Computed values

Calculations on Eu2(SO4)F2 in C2 with r²SCAN+U, with Eu²⁺ and U = 5 eV yield a r2SCAN+U energy of the lowest unoccupied 4f state of 13.1 eV and a top of the occupied 4f states (r2SCAN+U) of 2.4 eV.
Calculations on rhombohedral EuCdC2O6 in R-3, No. 148 with r²SCAN+U, with Eu²⁺ and U = 5 eV yield a r2SCAN+U energy of the lowest unoccupied 4f state of 12.6 eV and a top of the occupied 4f states (r2SCAN+U) of 2.0 eV.
With r²SCAN+U, with Eu²⁺ and U = 5 eV, we obtain for CaEuO2 in R-3m a r2SCAN+U energy of the lowest unoccupied 4f state of 12.7 eV and a top of the occupied 4f states (r2SCAN+U) of 2.4 eV.
With r²SCAN+U, with Eu²⁺ and U = 5 eV, we obtain for tetragonal Eu4CaCl4F6 in I4/mmm, No. 139 a r2SCAN+U energy of the lowest unoccupied 4f state of 13.5 eV and a top of the occupied 4f states (r2SCAN+U) of 2.8 eV.
Calculations on trigonal EuB2O3F2 in P31m, No. 157 with r²SCAN+U, with Eu²⁺ and U = 5 eV yield a r2SCAN+U energy of the lowest unoccupied 4f state of 13.8 eV and a top of the occupied 4f states (r2SCAN+U) of 2.8 eV.
Calculations on orthorhombic EuCO3 in Pmmn, No. 59 with r²SCAN+U, with Eu²⁺ and U = 5 eV yield a r2SCAN+U energy of the lowest unoccupied 4f state of 12.5 eV and a top of the occupied 4f states (r2SCAN+U) of 1.7 eV.
With r²SCAN+U, with Eu²⁺ and U = 5 eV, we obtain for tetragonal CuNiEuP2 in I-4m2, No. 119 a r2SCAN+U energy of the lowest unoccupied 4f state of 8.7 eV and a top of the occupied 4f states (r2SCAN+U) of -1.2 eV.
Calculations on trigonal Be3EuCaO5 in P3, No. 143 with r²SCAN+U, with Eu²⁺ and U = 5 eV yield a r2SCAN+U energy of the lowest unoccupied 4f state of 12.7 eV and a top of the occupied 4f states (r2SCAN+U) of 2.3 eV.
With r²SCAN+U, with Eu²⁺ and U = 5 eV, we obtain for trigonal GaEuLiF6 in P312, No. 149 a r2SCAN+U energy of the lowest unoccupied 4f state of 15.4 eV and a top of the occupied 4f states (r2SCAN+U) of 4.7 eV.
Calculations on K2NiF4-type TiEu2O4 with r²SCAN+U, with Eu²⁺ and U = 5 eV yield a r2SCAN+U energy of the lowest unoccupied 4f state of 12.7 eV and a top of the occupied 4f states (r2SCAN+U) of 2.1 eV.
With r²SCAN+U, with Eu²⁺ and U = 5 eV, we obtain for tetragonal AlEuO2F in P4/mmm, No. 123 a r2SCAN+U energy of the lowest unoccupied 4f state of 11.5 eV and a top of the occupied 4f states (r2SCAN+U) of 1.2 eV.
Calculations on EuMg2F6 in P4/mmm with r²SCAN+U, with Eu²⁺ and U = 5 eV yield a r2SCAN+U energy of the lowest unoccupied 4f state of 14.8 eV and a top of the occupied 4f states (r2SCAN+U) of 3.9 eV.
With r²SCAN+U, with Eu²⁺ and U = 5 eV, we obtain for trigonal MgEu2Cl6 in P-3, No. 147 a r2SCAN+U energy of the lowest unoccupied 4f state of 11.9 eV and a top of the occupied 4f states (r2SCAN+U) of 1.5 eV.
Calculations on Eu8Bi4H2O in I4/mmm with r²SCAN+U, with Eu²⁺ and U = 5 eV yield a r2SCAN+U energy of the lowest unoccupied 4f state of 8.5 eV and a top of the occupied 4f states (r2SCAN+U) of -1.5 eV.
With r²SCAN+U, with Eu²⁺ and U = 5 eV, we obtain for monoclinic AgLuEuS3 in C2/m, No. 12 a r2SCAN+U energy of the lowest unoccupied 4f state of 9.7 eV and a top of the occupied 4f states (r2SCAN+U) of -0.6 eV.
With r²SCAN+U, with Eu²⁺ and U = 5 eV, we obtain for triclinic EuNaPO4 in P1, No. 1 a r2SCAN+U energy of the lowest unoccupied 4f state of 12.6 eV and a top of the occupied 4f states (r2SCAN+U) of 2.2 eV.
With r²SCAN+U, with Eu²⁺ and U = 5 eV, we obtain for rhombohedral EuSO4 in R3m, No. 160 a r2SCAN+U energy of the lowest unoccupied 4f state of 12.9 eV and a top of the occupied 4f states (r2SCAN+U) of 2.2 eV.
Calculations on triclinic EuB2OF6 in P1, No. 1 with r²SCAN+U, with Eu²⁺ and U = 5 eV yield a r2SCAN+U energy of the lowest unoccupied 4f state of 13.5 eV and a top of the occupied 4f states (r2SCAN+U) of 2.5 eV.
Calculations on tetragonal Ta3Eu2RbO10 in P4/mmm, No. 123 with r²SCAN+U, with Eu²⁺ and U = 5 eV yield a r2SCAN+U energy of the lowest unoccupied 4f state of 12.8 eV and a top of the occupied 4f states (r2SCAN+U) of 2.0 eV.
Calculations on orthorhombic CuIrEu in Imma, No. 74 with r²SCAN+U, with Eu²⁺ and U = 5 eV yield a r2SCAN+U energy of the lowest unoccupied 4f state of 8.4 eV and a top of the occupied 4f states (r2SCAN+U) of -1.1 eV.
With r²SCAN+U, with Eu²⁺ and U = 5 eV, we obtain for trigonal Ta2EuO6 in P-31m, No. 162 a r2SCAN+U energy of the lowest unoccupied 4f state of 13.4 eV and a top of the occupied 4f states (r2SCAN+U) of 2.8 eV.
Calculations on rhombohedral EuSiF6 in R-3m, No. 166 with r²SCAN+U, with Eu²⁺ and U = 5 eV yield a r2SCAN+U energy of the lowest unoccupied 4f state of 14.6 eV and a top of the occupied 4f states (r2SCAN+U) of 3.6 eV.
With r²SCAN+U, with Eu²⁺ and U = 5 eV, we obtain for monoclinic EuSO3 in P21/m, No. 11 a r2SCAN+U energy of the lowest unoccupied 4f state of 12.4 eV and a top of the occupied 4f states (r2SCAN+U) of 1.7 eV.
Calculations on orthorhombic EuI2 in Pnma, No. 62 with r²SCAN+U, with Eu²⁺ and U = 5 eV yield a r2SCAN+U energy of the lowest unoccupied 4f state of 10.0 eV and a top of the occupied 4f states (r2SCAN+U) of -0.3 eV.